DFT results

When T2-MgAl2C2 in P-3m1 is calculated with HSE06@PBE, the calculated lowest direct band-gap energy E_dir is 3.866 eV.